Relaxed structures from a DFT study of the reaction SiH4* → SiH3* + H* on Si-terminated NiSi2(111) precovered with 15.6 Ni per nm²

They can include metastable forms and reference structures, such as a clean host or a free molecule. Learned potentials proposed many of the starting structures, and made any amorphous part.

A slab (Ni54Si72), relaxed in rev-vdW-DF2 with the first 54 atoms held:
126
Lattice="11.5344 0 0 -5.7672 9.9891 0 0 0 27.5" pbc="T T F"
Si 0 2.22 6
Si 3.845 2.22 6
Si 7.69 2.22 6
Si -1.922 5.55 6
Si 1.922 5.55 6
Si 5.767 5.55 6
Si -3.845 8.879 6
Si 0 8.879 6
Si 3.845 8.879 6
Ni 1.922 1.11 6.785
Ni 5.767 1.11 6.785
Ni 9.612 1.11 6.785
Ni 0 4.44 6.785
Ni 3.845 4.44 6.785
Ni 7.69 4.44 6.785
Ni -1.922 7.769 6.785
Ni 1.922 7.769 6.785
Ni 5.767 7.769 6.785
Si 0 0 7.57
Si 3.845 0 7.57
Si 7.69 0 7.57
Si -1.922 3.33 7.57
Si 1.922 3.33 7.57
Si 5.767 3.33 7.57
Si -3.845 6.659 7.57
Si 0 6.659 7.57
Si 3.845 6.659 7.57
Si 1.922 1.11 9.139
Si 5.767 1.11 9.139
Si 9.612 1.11 9.139
Si 0 4.44 9.139
Si 3.845 4.44 9.139
Si 7.69 4.44 9.139
Si -1.922 7.769 9.139
Si 1.922 7.769 9.139
Si 5.767 7.769 9.139
Ni 0 0 9.924
Ni 3.845 0 9.924
Ni 7.69 0 9.924
Ni -1.922 3.33 9.924
Ni 1.922 3.33 9.924
Ni 5.767 3.33 9.924
Ni -3.845 6.659 9.924
Ni 0 6.659 9.924
Ni 3.845 6.659 9.924
Si 0 2.22 10.709
Si 3.845 2.22 10.709
Si 7.69 2.22 10.709
Si -1.922 5.55 10.709
Si 1.922 5.55 10.709
Si 5.767 5.55 10.709
Si -3.845 8.879 10.709
Si 0 8.879 10.709
Si 3.845 8.879 10.709
Si -1.911 3.323 12.289
Si 1.935 3.323 12.288
Si 5.779 3.322 12.288
Si -3.833 6.653 12.289
Si 0.012 6.653 12.288
Si 3.857 6.653 12.288
Si -5.755 9.982 12.288
Si -1.91 9.982 12.288
Si 1.934 9.982 12.289
Ni 0.011 2.213 13.038
Ni 3.857 2.213 13.038
Ni 7.701 2.213 13.038
Ni -1.91 5.543 13.038
Ni 1.934 5.544 13.038
Ni 5.778 5.542 13.038
Ni -3.833 8.874 13.038
Ni 0.011 8.873 13.038
Ni 3.857 8.873 13.038
Si 1.933 1.106 13.926
Si 5.779 1.103 13.926
Si 9.622 1.104 13.927
Si 0.012 4.433 13.926
Si 3.854 4.433 13.926
Si 7.7 4.434 13.926
Si -1.913 7.763 13.926
Si 1.933 7.764 13.926
Si 5.779 7.763 13.926
Si 0.01 2.211 15.393
Si 3.861 2.211 15.393
Si 7.702 2.217 15.393
Si -1.906 5.54 15.392
Si 1.935 5.545 15.393
Si 5.776 5.54 15.392
Si -3.833 8.876 15.392
Si 0.009 8.87 15.393
Si 3.861 8.87 15.392
Ni 1.94 1.105 16.166
Ni 5.788 1.098 16.166
Ni 9.624 1.098 16.166
Ni 0.02 4.428 16.166
Ni 3.858 4.428 16.166
Ni 7.706 4.435 16.166
Ni -1.91 7.758 16.166
Ni 1.94 7.764 16.166
Ni 5.788 7.757 16.166
Ni 0.009 2.212 17.614
Ni 3.858 2.212 17.614
Ni 7.701 2.218 17.614
Ni -1.908 5.541 17.614
Ni 1.935 5.546 17.614
Ni 5.775 5.541 17.614
Ni -3.833 8.877 17.614
Ni 0.008 8.87 17.614
Ni 3.86 8.871 17.614
Si -1.91 3.323 18.18
Si 1.934 3.323 18.165
Si 5.779 3.323 18.18
Si -3.834 6.653 18.158
Si 0.012 6.652 18.179
Si 3.857 6.652 18.182
Si -5.755 9.983 18.18
Si -1.911 9.983 18.181
Si 1.934 9.983 18.154
Ni 1.933 1.108 18.738
Ni 5.78 1.103 18.736
Ni 9.62 1.103 18.737
Ni 0.014 4.432 18.738
Ni 3.852 4.432 18.739
Ni 7.701 4.437 18.737
Ni -1.914 7.762 18.737
Ni 1.933 7.766 18.736
Ni 5.78 7.762 18.737
